{"compound": "N2O on F-terminated monoclinic ZrO2(-111), 18.0 F per nm²", "system": "coverage 0.75 per nm², intact", "method": "HSE06-D3//r²SCAN+rVV10", "remark": "not checked against measurements; the surface is metastable, as it has a lower form", "binding energy to the surface (negative if bound) [eV]": -0.33}
{"compound": "WOCl4 precursor or reactant on an unpassivated α-Al2O3(0001) surface", "system": "coverage 0.73 per nm², intact", "method": "RPBE-D3//r²SCAN+rVV10", "remark": "not checked against measurements; partly dissociated, with a bond stretched by over 18%; at best metastable, as a reacted form is lower in r2SCAN+rVV10; a bond of the surface opens", "binding energy to the surface (negative if bound) [eV]": -2.80}
{"compound": "Zn(C2H5)(acac) adsorbed on Co(0001)", "system": "acac: acetylacetonate", "method": "rev-vdW-DF2", "remark": "this method missed its lab check; a bond is so stretched that an adsorbate may be little more than its pieces; some starts fell apart, so it may be short-lived", "ΔE_ads (negative for stable adsorption) [eV]": -1.73, "ΔE_form (ref. Zn(s), CH4(g), H2O(g), H2(g)) [eV]": 5.24}
{"compound": "NH3 adsorbate on a fluorinated wz-ZnO(0001) slab with 5.6 bridging F per nm²", "system": "coverage 0.92 per nm², intact", "method": "ωB97M-V//r²SCAN+rVV10", "remark": "not checked against measurements; the slab has an unscreened polarization field; a bond of the surface opens", "binding energy to the surface (negative if bound) [eV]": -1.31}
{"compound": "clean beta-phase Si3N4(0001) substrate after BCl3 adsorption", "system": "coverage 0.67 per nm², intact", "method": "rev-vdW-DF2//r²SCAN+rVV10", "remark": "not checked against measurements; the surface is metastable, as it has a lower form; at best metastable, as a reacted form is lower in r2SCAN+rVV10", "binding energy to the surface (negative if bound) [eV]": -1.62}
{"compound": "WCl5 adsorbed on W(110)", "method": "rev-vdW-DF2", "remark": "this method missed its lab check; some starts fell apart, so it may be short-lived", "ΔE_ads (negative for stable adsorption) [eV]": -5.70, "formation energy E_f with respect to solid tungsten and gaseous HCl and H2 [eV]": -6.40}
{"compound": "SiMe3(OEt) adsorbed on bare Ru(0001)", "system": "coverage 0.99 per nm², intact", "method": "vdW-DF2", "remark": "the same calculation in r2SCAN+rVV10 missed its lab check; at best metastable, as a reacted form is lower in r2SCAN+rVV10", "binding energy to the surface (negative if bound) [eV]": -0.61}
{"compound": "H2 adsorbed on amorphous HfO2 with 6.7 OH per nm²", "system": "coverage 0.84 per nm², intact", "method": "ωB97M-V//r²SCAN+rVV10", "remark": "not checked against measurements; one small patch, and a learned potential made the glass", "binding energy to the surface (negative if bound) [eV]": -0.15}